DFT results

r2SCAN+D3(BJ)-ATM run on Sc6Sb2P (P-62m) finished: average DOS within approximately ±0.4 eV of the Fermi level = 1.049 states/eV per atom
DFT-HSE06 run on HfCoAl (P31m) finished: average DOS within approximately ±0.4 eV of the Fermi level = 0.476 states/eV per atom